NO adsorbed on Co/Si-terminated CoSi2(110), A = 1.21 nm² by r2SCAN+rVV10//rev-vdW-DF2 (remark: not checked against measurements; the surface itself rearranges) -> average adsorption energy per adsorbate at a coverage of 10.7 nm⁻² (negative if bound) -2.03 eV, average adsorption energy per adsorbate at a coverage of 11.5 nm⁻² (negative if bound) -1.86 eV